DFT (PBE) run on PbZrO3 (PZO) (I4/m) finished: D_calc = 6.441 g/cc, nearest-neighbor distance averaged over all atoms = 2.032 Å, unit cell dimension a = 13.39 Å, cell parameter along the c axis = 3.984 Å, smallest separation between any lead atom and another atom = 2.235 Å [experimental value: PbZrO3 (Pbam): density = 8.3 g/cm³]
rev-vdW-DF2 run on SrSnO3 (strontium stannate) (Pm-3m), P = 20 GPa finished: electron effective mass m* = 0.24 mₑ